When tetragonal Ni3Ta is calculated with revPBE, the average DOS within approximately ±0.2 eV of the Fermi level is 0.377 states/eV per atom and the Fermi-surface average of vF is 4.344 10⁵ m/s.

We ran optB88-vdW on CaCuP (space group P63/mmc) (-1% biaxial strain in the (0001) plane) and found that its average DOS within approximately ±0.2 eV of the Fermi level is 0.166 states/eV per atom.

When fluorite-type PtAl2 (space group Fm-3m) is calculated with r2SCAN+SOC, the average DOS within approximately ±0.2 eV of the Fermi level is 0.376 states/eV per atom and the Fermi-surface average of vF is 9.836 10⁵ m/s.

When SnReSeTe3 (space group P3m1) is calculated with DFT-LDA, the average DOS within approximately ±0.2 eV of the Fermi level is 0.664 states/eV per atom.

We ran GGA-PBE on CdZrH6 (space group R-3m, rhombohedral) and found that its average DOS within approximately ±0.2 eV of the Fermi level is 0.168 states/eV per atom.

When Ge3PbC4 (space group P3m1, trigonal) is calculated with r²SCAN, the average DOS within approximately ±0.2 eV of the Fermi level is 0.480 states/eV per atom.

We ran RPBE+D3 on BaNaP6 (space group Cm, monoclinic) and found that its average DOS within approximately ±0.2 eV of the Fermi level is 0.192 states/eV per atom.

When Ga2NAs (space group P3m1, trigonal) is calculated with r2SCAN+rVV10, the average DOS within approximately ±0.2 eV of the Fermi level is 0.119 states/eV per atom.